[DFT-PBEsol] Bi6 cluster on Al(111), unreacted with the surface (remark: the same calculation in r2SCAN+rVV10 missed its lab check): energy of the heaped or upright form less the flat-lying form = 0.65 eV
[DD-r2SCAN] AlAs, Te replacing As paired with a missing Al atom, in its lowest form at each charge (remark: not checked against measurements): transition level above valence band (-1/-2) = 1.20 eV, pressure coefficient of the transition level's height above the valence band (-1/-2) = -7 meV/GPa, pressure coefficient of the transition level's depth below the conduction band (-1/-2) = -11 meV/GPa
[LAK on r2SCAN geometries] gallium zinc oxide (amorphous, 2 Ga per 1 Zn), Ga atom (bonded to 4 O; 3.57 Å from the defect) at an O vacancy holding two H (charge +2; as one H on metal and a hydroxyl; the missing O was bonded to 2 Ga and 1 Zn; nearest metals Ga at 1.7 Å, Zn at 2.0 Å, Ga at 2.5 Å, Zn at 2.9 Å and Ga at 3.1 Å) (remark: such values missed their lab check; a learned potential made the glass; includes a lasting rearrangement of the glass): quadrupole coupling C_Q of ⁷¹Ga = 9.4 MHz
[r2SCAN+rVV10//rev-vdW-DF2] decomposition of SiH3Cl* to SiH2Cl* + H* on Ni/Si-terminated NiSi(111) preloaded with 1.9 (Cp)/nm², 1.54 nm² cell (remark: the same calculation in rev-vdW-DF2 missed its lab check on clean surfaces' barriers; an adsorbed state may be short-lived; the surface itself rearranges): activation barrier from the adsorbed reactant = 0.15 eV